| Crystal | Symmetry | System | Theory | Remark | Result |
|---|---|---|---|---|---|
| Ta5Nb | P-3m1 | -0.75% uniaxial strain along [0001] | r2SCAN | - | density of states N(E) averaged over approximately EF ± 0.2 eV 1.196 states/eV per atom; strain energy per atom 0.698 meV/atom; σ (uniaxial, tension positive) -1.513 GPa |
| rhombohedral bismuth triselenide | R-3m, No. 166 | - | WC | doubtful: the average over energy may be far from the value at the Fermi level itself, and can even change the other way | density of states N(E) averaged over approximately EF ± 0.2 eV 0.263 states/eV per atom |
| rhombohedral TaSeS | R-3m, No. 166 | - | LDA | - | density of states N(E) averaged over approximately EF ± 0.2 eV 0.573 states/eV per atom |
| orthorhombic NiRu3Co2 | Amm2, No. 38 | under biaxial strain of +4.5% in the (100) plane | PBEsol | - | density of states N(E) averaged over approximately EF ± 0.2 eV 1.317 states/eV per atom; spin polarization near the Fermi level -8.70 %; largest atomic spin magnetic moment 1.284 μB; strain energy per atom 69.16 meV/atom; mean biaxial stress (tension positive) 18.65 GPa |
| In4STe5 | C2/m | - | PBEsol | - | density of states N(E) averaged over approximately EF ± 0.2 eV 0.422 states/eV per atom |
| trigonal Ti3TaAl2C2 | P3m1, No. 156 | under biaxial strain of +1.5% in the (10-10) plane | r2SCAN | - | density of states N(E) averaged over approximately EF ± 0.2 eV 0.346 states/eV per atom; strain energy per atom 6.827 meV/atom; mean biaxial stress (tension positive) 5.204 GPa |
| hexagonal CaCu3Si2 | P6/mmm, No. 191 | - | rMS-RPBEl | - | density of states N(E) averaged over approximately EF ± 0.2 eV 0.353 states/eV per atom |
| tetragonal Hf5Os4Co | P4/mmm, No. 123 | under biaxial strain of -3% in the (001) plane | HSE06 | - | density of states N(E) averaged over approximately EF ± 0.2 eV 0.194 states/eV per atom; largest atomic spin magnetic moment 1.678 μB |
| AlAuB4 | P6/mmm | - | LDA | - | density of states N(E) averaged over approximately EF ± 0.2 eV 0.159 states/eV per atom |
| Hf5Bi4 | I4/m | - | LDA | - | density of states N(E) averaged over approximately EF ± 0.2 eV 1.027 states/eV per atom |
| trigonal ZrAl5C4 | P3m1, No. 156 | - | HSE06 | - | density of states N(E) averaged over approximately EF ± 0.2 eV 0.250 states/eV per atom |
| tetragonal AgGa6Sn | P4/mmm, No. 123 | - | GAM | - | density of states N(E) averaged over approximately EF ± 0.2 eV 0.392 states/eV per atom |